## bare Ir(111), ordered monolayer of the sulfonic acid C6H6O3S (R-SO3H → RSO3* + ½ H2, R = phenyl), 4.49 molecules per nm², 2 per cell
r2SCAN+rVV10 on rev-vdW-DF2 geometries results
remark: not checked against measurements; a thicker slab probably binds a little more strongly
average reaction energy per adsorbate (uncoated surface and gas as reference, negative = favourable): -1.51 eV

## clean Ta(110), ordered monolayer of the sulfonic acid C4H10O3S (R-SO3H → RSO3* + ½ H2, R = butyl), packing density 5.21 molecules/nm², 2 per supercell
r2SCAN+rVV10 on rev-vdW-DF2 geometries results
remark: not checked against measurements
average reaction energy per adsorbate (uncoated surface and gas as reference, negative = favourable): -2.91 eV
surface work function prior to functionalisation: 5.00 eV

## hydroxylated α-Al2O3(0001), with 15.3 bridging OH per nm², ordered monolayer of the aminosilane C15H36N2Si (O-H* + R-SiMe2(NMe2) → O-SiMe2R* + HNMe2, R = 11-aminoundecyl), 3.41 molecules per nm², 2 per cell
optB88-vdW on rev-vdW-DF2 geometries results
remark: not checked against measurements
average reaction energy per adsorbate (uncoated surface and gas as reference, negative = favourable): -0.64 eV

## unfunctionalized RuAl(110), ordered monolayer of the carboxylic acid C12H22O2 (R-COOH → RCOO* + ½ H2, R = undec-10-enyl), packing density 3.99 molecules/nm², 1 per supercell
optB88-vdW on rev-vdW-DF2 geometries results
remark: not checked against measurements; r2SCAN+rVV10's magnetism here may be an artefact
average reaction energy per adsorbate (uncoated surface and gas as reference, negative = favourable): -2.64 eV